Task: estimate the r2SCAN result for monoclinic CsLiCdO2 in C2/m.
Answer: electron effective mass m* 0.35 m0

Q: What does HSE06 give for RuGe in Pnma (on the lattice of NiGe)?
A: The average DOS within approximately ±0.4 eV of the Fermi level is 0.553 states/eV per atom and the frequency of the highest optical mode at Γ in the computed cell is 342.7 1/cm.

Q: What does HSE06 give for tetragonal Lu2AgO2 in I4/mmm?
A: The cell volume per atom is 17.3 Å^3/atom.

Q: What does PBEsol give for rhombohedral HfSeH2 in R3m (remark: doubtful)?
A: The mean clamped-ion dielectric constant is 20.01 and the directionally averaged long-wavelength refractive index is 4.474.

Q: What does HISS give for tetragonal Au3SbSe4 in I-42m?
A: The cell volume per atom is 26.6 Å^3/atom.

Q: What does PBEsol give for Nb2C in P-3m1 (remark: without LO-TO splitting)?
A: The highest optical phonon frequency at Γ is 632 1/cm.

Q: What does r2SCAN give for Cr10MnCu in C2/m (remark: doubtful: the cells may be in different spin or electronic states, so their differences needn't come from the stated change)?
A: The frequency of the highest optical mode at Γ in the computed cell is 293.8 1/cm.

Q: What does SevenNet-0 (machine-learned potential) give for hexagonal TaNbVN3 in P-6?
A: The C44 is 69.74 GPa, the Poisson's ratio from the Hill-averaged bulk and shear moduli is 0.400, the longitudinal wave velocity of the polycrystalline aggregate is 5.973 km/s, the speed of sound (shear waves, polycrystal) is 2.443 km/s and the Debye temperature derived from elastic moduli is 370.6 K.